Computed values

Calculations on trigonal Cs₂LiCrBr₆ (No. 164) with CHGNet 0.3.0 (machine-learned potential) yield a mean atomic volume of 33.4 Å3/atom.